Simulation summary

compound & system & method & remark & ΔE$_{vac}$ relative to the adsorbate-free surface [eV] \\
\hline
bare monoclinic HfO2(-111) & intact adsorbed ClF3, coverage 0.76 per nm² & r2SCAN on r2SCAN+rVV10 geometries & at best metastable, as a reacted form is lower & 0.56 \\
(101)-oriented α-cristobalite SiO$_{2}$ with surface concentrations of 2.4 × 10¹⁴ OSi(CH3)3/cm² and 2.4 × 10¹⁴ OH/cm² & reacted NiCp2 (turned into C11H13Ni (with CH3 from the slab, on Si)), adsorbate coverage of 0.61 per nm² & r2SCAN on r2SCAN+rVV10 geometries & one of several forms of this termination; other products may be lower & 0.05 \\
pristine (0001) facet of β-phase Si$_{3}$N$_{4}$ & intact adsorbed N2, adsorbate coverage of 0.67 per nm² & r2SCAN on r2SCAN+rVV10 geometries & the surface is metastable, as it has a lower form & -0.34 \\
hydroxylated α-Al$_{2}$O$_{3}$(0001) surface with 15.3 bridging OH groups per nm² & intact adsorbed AlH3(NEtMe2), adsorbate coverage of 0.73 per nm² & r2SCAN on r2SCAN+rVV10 geometries & - & -0.30 \\
bare AlN (10$\bar{1}$0) substrate & reacted Sn(NMe2)4 (split into C4H12N2Sn (on Al and N), C2H6N (on Al and N) and C2H6N (on Al)), adsorbate coverage of 0.59 per nm² & r2SCAN on r2SCAN+rVV10 geometries & other products may be lower & -0.45 \\